Formula  Space group  System  Theory  Remark  Result
Ti on Si's site in a stack of amorphous SiO2 between Mo(110) electrodes with 1.8 more O per nm²  -  2.5 Å from the electrode's outer plane at interface 1, at a site bonded to 4 O, 8.9×10¹³ per cm²  HSE06  one site in one model; includes another atom's leaving its site; includes a wider rearrangement of the stack; only its sign was checked against measurements  shift in electron barrier height (positive if the EWF increases) 0.17 eV
SiOC(CH3)(CHC(CH3)(O)) adsorption on Si-terminated NiSi2(111)  -  -  r²SCAN+rVV10//rev-vdW-DF2  the same calculation in rev-vdW-DF2 missed its lab check  formation energy referenced to gas-phase CH4, H2O, SiH4 and H2 4.25 eV
HfO2 with the monoclinic P21/c crystal structure  -  lattice-matched to the polar phase's (101) plane under -3% biaxial strain, in its own preferred orientation by energy  PBEsol  not checked against measurements; the monoclinic phase is strongly distorted  smallest pseudocubic lattice constant 4.867 Å; intermediate pseudocubic lattice constant 5.196 Å; longest pseudocubic lattice parameter 5.463 Å
gas-phase dissociative ionization e⁻ + SiH2(OSiMe3) → SiH2 + OSiMe3⁺ (rearranged) + 2 e⁻  -  -  CCSD(T)//ωB97X-D3(BJ)  not checked against measurements  thermochemical threshold at 0 K 10.54 eV
zinc telluride  -  germanium atom occupying a zinc lattice site (Ge_Zn)  HSE06  -  shortest Ge–Te separation, defect charge +2 2.62 Å; off-center displacement of Ge (charge state +2) 0.02 Å; shortest Ge–Te separation, defect charge +1 2.70 Å; off-center displacement of Ge (charge state +1) 0.03 Å; shortest Ge–Te separation, defect charge 0 2.78 Å; off-center displacement of Ge (charge state 0) 0.27 Å
α-quartz silicon(IV) oxide  P3221  interstitial sodium (Na_i), most stable configuration on the diffusion path  PBEsol  not checked against measurements  lowest eigenvalue of the elastic dipole tensor in charge state +1, with the Fermi level at the VBM (positive for lattice expansion) 0.6 eV; intermediate principal value of the elastic dipole tensor (positive = expansive) for charge state +1, Fermi level at the VBM 1.3 eV; highest principal component of the elastic dipole tensor, P_max (charge state +1, Fermi level at the valence band maximum, positive for expansion of the host) 6.4 eV
Ga-Zn-O in the amorphous phase (Ga:Zn at. ratio 1:2)  -  Zn atom (bonded to 4 O at 1.94 to 2.04 Å), pristine structure from quench run 1  r²SCAN with semicore states  such values missed their lab check; a learned potential made the glass  C_Q (e²qQ/h) of ⁶⁷Zn 14.1 MHz
gas-phase reaction CH2CHNCH2 → CH2CH + CH2N  -  -  CCSD(T)//PBE0-D3(BJ)  not checked against measurements  ΔHr(T = 298 K) 364.0 kJ mol⁻¹
amorphous InGaZnO4 cooled from the melt at 270 K/ps  -  O atom (bonded to 1 In, 2 Ga and 1 Zn; 3.81 Å from the defect) at an O vacancy (charge +2; the missing O was bonded to 1 In and 2 Ga; nearest metals Ga at 2.1 Å, In at 2.2 Å, Ga at 2.4 Å, Zn at 3.0 Å and Ga at 3.0 Å)  r²SCAN  not checked against measurements; a learned potential made the glass; includes a lasting rearrangement of the glass; without the cell's charged background, about 0.2 eV higher per unit of positive charge; with the core hole its sign may differ  ΔEB(O 1s, initial state) with respect to the pristine-film O average 0.22 eV; initial-state O 1s core-level binding energy shift relative to the same atom in the defect-free structure -0.11 eV
Si(110) with a monolayer of H (one on each outermost Si atom)  -  etch step (*Si)(*SiH)2Si(OH) + H2O(g) → (*SiH)2Si(OH)2 + *SiH (H2O breaking the Si-Si back bond), periodic slab with a lateral area of 1.25 nm²  transition-state theory on rev-vdW-DF2//r²SCAN+rVV10  r2SCAN+rVV10 missed its lab check on barriers  log10 of the reaction rate per free site in s⁻¹ from the gas phase at 1 Torr and 25 °C -16.1; log10 of the reaction rate per free site in s⁻¹ from the gas phase at 1 Torr and 250 °C -8.0; log10 of the reaction rate per free site in s⁻¹ from the gas phase at 1 Torr and 600 °C -3.7; log10(k/s⁻¹) for barrier crossing from the adsorbed state at 25 °C -11.8; log10(k/s⁻¹) for barrier crossing from the adsorbed state at 250 °C -1.6; log10(k/s⁻¹) for barrier crossing from the adsorbed state at 600 °C 3.8
Si dangling bond (Si_3≡Si•) with added F near the HfO2/Si(001) interface  -  in the silicon, 0.6 Å away from interface 1 with HfO2, top (001) face  r²SCAN  one site in one model; the site was built around H, so may be tight; a lower structure may be missing; not checked against measurements  defect binding energy (positive if binding is favorable) relative to F_i placed 7.9 Å inside the Si, with the Fermi energy at the VBM of Si 2.27 eV; F binding energy referenced to an interstitial site 7.9 Å inside the Si (Fermi level at the center of the Si bandgap, positive if favorable) 2.65 eV; energy released on capture of an interstitial F atom from 7.9 Å inside the Si (EC − EF = 0 in Si) 2.62 eV
gas-phase reaction Si2H6 → SiH4 + SiH2  -  -  rev-vdW-DF2//PBE0-D3(BJ)  the same calculation in ωB97M-V missed its lab check  ΔHr(T = 298 K) 223.6 kJ mol⁻¹
Al(H3SiO4)2(H2O)4⁺ (aq)  -  octahedral, singlet, ligand bound by 2 O, protonated at O ×6; ligand, in any protonation state: silicate  ωB97M-V/SMD//B3LYP-D4 with no outer waters  -  Al-O(ligand) bond order (Wiberg) 0.51; smallest WBI between Al and a coordinated water molecule 0.33; max. WBI(Al–OH2) 0.34
tetragonal (P42/nmc) Hf0.5Zr0.5O2 with S on 6.25% of the anion sites  -  fully relaxed, single Hf16Zr16O60S4 SQS  PBEsol  not checked against measurements; the tetragonal cell is distorted, and is tetragonal only on average  calculated bandgap energy (counting any defect levels) 2.28 eV
ε-Ti2N  P42/mnm  -  RPBE  not checked against measurements  λe-ph 0.336; electron–phonon transport coupling parameter λtr for current along a 0.362; c-axis transport electron–phonon coupling constant 0.343; ω_log 31.7 meV
Al(CH3)3···Si(OCH3)(OSiH3)3 reactant complex leading to Al(OSi(OSiH3)3)(CH3)2 and C2H6 in the gas phase  -  singlet; second reactant: a molecular model of a methoxy group; surface modeled: silica  r²SCAN-D4//ωB97X-D3(BJ)  not checked against measurements  enthalpy change from the free reactants at 298 K -76.3 kJ mol⁻¹
bare W(110)  -  reaction MoCl5 → MoCl4* + Cl* at a full inhibitor layer of diethyl sulfide (bound by Et2S → C2H5S* + C2H5*; 2.7 per nm²), 1.48 nm² cell  r²SCAN+rVV10  not checked against measurements; the inhibitors move aside, over an unknown barrier  E(adsorbed products) − E(separated reactants) -3.34 eV
HfMoP  P-62m  r2SCAN-optimized geometry  PBEsol  -  G/A (ballistic) across (0001) 0.365 ×10¹⁵ S/m²; G/A (ballistic) across (10-10) 0.219 ×10¹⁵ S/m²; G/A (ballistic) across (11-20) 0.220 ×10¹⁵ S/m²; G/A (ballistic) across (10-11) 0.340 ×10¹⁵ S/m²
zinc blende AlN with Mg on 8.33% of the cation sites and O on 8.33% of the anion sites  -  stress-free, one quasi-random Al44Mg4N44O4 cell  HSE06 on r²SCAN+rVV10 geometries  not checked against measurements  valence band top measured from that of the wurtzite phase, using anion alignment -0.09 eV; lowest unoccupied level relative to that of the wurtzite phase, aligned at the anions -0.84 eV
IrO2  P42/mnm  F migration by the interstitial mechanism, in the fastest direction, along [001], under 1 bar of F2, as if the solution stayed dilute and no compound formed  PBEsol + harmonic transition-state theory on rescaled r²SCAN geometries and vibrations  not checked against measurements  log10 permeability in atoms/(m·s) at 100 °C -11.1; log10 permeability in atoms/(m·s) at 400 °C 2.0; log10 permeability in atoms/(m·s) at 800 °C 8.2
perovskite CaTiO3:Al,Nb (1 Al_Ti + 1 Nb_Ti per 8 f.u.)  -  lowest-energy arrangement identified, zero stress, space group P-1  DD-PBE0 on r²SCAN+rVV10 geometries  not checked against measurements  calculated bandgap energy 3.75 eV
alpha-aluminum(III) oxide  R-3c  platinum atom occupying an aluminum lattice site (Pt_Al), direction-averaged, defect charge +1, carrier-phonon scattering not included  HSE06 (partly with r²SCAN force constants) + T-matrix and Boltzmann transport  the same calculation in r2SCAN missed its lab check on dopants that give free carriers; the defect's scattering is probably a little low  lattice thermal conductivity κL (300 K, 1e17 defects/cm³) 37.3 W/(m K); κ_lat(300 K) at a defect concentration of 1×10¹⁸ cm⁻³ 37.0 W/(m K); kL (300 K, defect conc. 1e19 cm⁻³) 34.7 W/(m K); lattice thermal conductivity κL (300 K, 1e20 defects/cm³) 24.7 W/(m K); phonon thermal conductivity at 300 K and a defect density of 1 × 10²¹ cm⁻³ 10.6 W/(m K)
gas-phase oxidative-addition pathway from Ni(PF3)3 + H2 to NiH2(PF3)3  -  -  ωB97X-D3(BJ)  a species has a lower, rearranged form  cleaved H-H bond distance in the product 2.96 Å; MBO of the cleaved H–H bond in the product 0.08; r(Ni–H) for the bond formed in the product 1.48 Å; partial charge on the product's nickel atom (Hirshfeld scheme) -0.20 e
CH3C(CH3)CH3 adsorbed on the Ru (10-11) facet  -  -  rev-vdW-DF2  -  net QTAIM charge on the adsorbate -0.18 e; adsorbate-induced work function change, one adsorbate per 0.93 nm² -0.73 eV; wavenumber of the stiffest harmonic adsorbate mode 3010 cm-1
chlorine–lanthanum neutral-atom pair in isolation  -  lowest potential curve found, separated-atom asymptote set to zero  scalar-relativistic ωB97M-V  not checked against measurements  interaction energy at a separation of 1.2 Å 76.98 eV; interaction energy at a separation of 1.3 Å 50.87 eV; interaction energy at a separation of 1.4 Å 33.56 eV; interaction energy at a separation of 1.5 Å 21.43 eV; interaction energy at a separation of 1.6 Å 12.71 eV; interaction energy at a separation of 1.8 Å 2.551 eV
TaN  P-6m2  He trapped at a vacancy of Ta, He next to 6 N and 8 Ta  r²SCAN  -  Bader charge on He -0.08 e; QTAIM atomic basin volume of He 5.3 Å³
gallium mononitride  -  yttrium atom occupying a gallium lattice site (Y_Ga), in the q = 0 charge state  r²SCAN  such values missed their lab check, which had only other elements  mean initial-state Ga 2p binding energy shift of 3 atoms at 3.2 Å from the defect centre, relative to the pristine crystal 0.00 eV; mean initial-state Ga 2p binding energy shift of 7 atoms at 3.3 Å from the defect centre, relative to the pristine crystal -0.01 eV; defect-induced change in the 2p binding energy of one gallium atom 5.1 Å from the center of the defect (initial-state model, relative to the perfect crystal) 0.13 eV
the Ti adatom on Si-terminated C49 TiSi2(021)  -  ideal cut  PBEsol + transition-state theory with r²SCAN vibrations  the same calculation in r2SCAN missed its lab check on pure metals' adatoms; a lower path may exist; uses lower magnetic states in which it wasn't relaxed; another, rearranged cut of this plane is lower; this ideal face wouldn't be stable in equilibrium  log10 of the single-defect diffusivity transverse to [100] in cm² s⁻¹ at 300 °C -17.5; log10(δD_s / cm³ s⁻¹) at 100 °C across [100], stoichiometric crystal -52.0; log10(δD_s / cm³ s⁻¹) at 300 °C across [100], stoichiometric crystal -36.9; log10(δD_s / cm³ s⁻¹) at 400 °C across [100], stoichiometric crystal -32.8
PF adsorbed on the Mo (110) facet  -  -  optB88-vdW//rev-vdW-DF2  the same calculation in rev-vdW-DF2 missed its lab check; some starts fell apart, so it may be short-lived  E_f [HF(g)/PH3(g)/H2(g) reference] -2.64 eV
zirconium(III) nitride  Fm-3m  oxygen atoms randomly occupying nitrogen lattice sites, 5.8 defects per 100 lattice sites, i.e. 12% of the N sublattice  PBEsol  -  g(EF), electronic density of states per atom at the Fermi level 0.31 states/(eV atom)
zinc-blende GaAs  F-43m  Ni on Ga's site  r²SCAN  -  Bader charge of the Ni atom in charge state -1 0.34 e; Bader charge of the Ni atom in charge state -2 0.16 e
borophosphosilicate glass with three B and two P to 14 Si (modelled as Si28B6P4O75)  -  reaction P=O + NH3 → P(NH2)-OH of one molecule with one P=O bond, at one 1.45 Å bond picked for a low transition state, with the attacked P bonded to O at 1.45, O at 1.56, O at 1.57 and O at 1.58 Å, and the double bond's O to P at 1.45 Å, the 1st of 2 such, with the molecule beside it, before it reacts  r²SCAN+rVV10  the glass is a bond-switching model  Bader effective charge of the P being attacked 3.77 e; partial charge on the double bond's oxygen from Bader analysis -1.47 e; Bader charge of the nitrogen from the molecule -1.19 e; AIM charge on the hydrogen atom being transferred 0.39 e